First-principles data

HSE06 run on c-silicon, Co_i–Zn_Si center, ground-state configuration in each charge state finished: P_min (q = -1, EF at VBM), lowest principal value of the elastic dipole tensor Pij (P > 0 for expansion) = 2.3 eV, middle eigenvalue of the elastic dipole tensor, charge state -1, EF at the valence band maximum (positive for lattice expansion) = 2.3 eV, largest principal value of the elastic dipole tensor in charge state -1 with the Fermi level at the VBM (positive for lattice expansion) = 4.7 eV
r2SCAN run on 4H-silicon carbide (No. 186), N_i–As_Si center, ground-state configuration in each charge state (remark: not checked against measurements) finished: lowest principal value of the force dipole tensor at defect charge q = 0 (positive when it dilates the crystal) = 5.0 eV, second-largest principal component of the elastic dipole tensor for charge state 0 (positive if the defect expands the lattice) = 12.9 eV, P1 in the 0 charge state (elastic dipole principal values ordered P1 ≥ P2 ≥ P3, positive for dilatation of the crystal) = 34.4 eV
r2SCAN run on monoclinic HfO2 (P21/c), Al on Hf's site next to Ba on Hf's site, in its lowest form at each charge (remark: not checked against measurements) finished: P_min (q = -3, EF at VBM), lowest principal value of the elastic dipole tensor Pij (P > 0 for expansion) = 8.7 eV, middle eigenvalue of the elastic dipole tensor, charge state -3, EF at the valence band maximum (positive for lattice expansion) = 16.7 eV, largest principal value of the elastic dipole tensor in charge state -3 with the Fermi level at the VBM (positive for lattice expansion) = 38.6 eV
DD-r2SCAN run on cubic Y2O3 (Ia-3), Zr on Y's site next to a vacancy of Y, in its lowest form at each charge (remark: not checked against measurements) finished: P_min (q = -2, EF at VBM), lowest principal value of the elastic dipole tensor Pij (P > 0 for expansion) = -2.4 eV, middle eigenvalue of the elastic dipole tensor, charge state -2, EF at the valence band maximum (positive for lattice expansion) = 1.4 eV, largest principal value of the elastic dipole tensor in charge state -2 with the Fermi level at the VBM (positive for lattice expansion) = 10.6 eV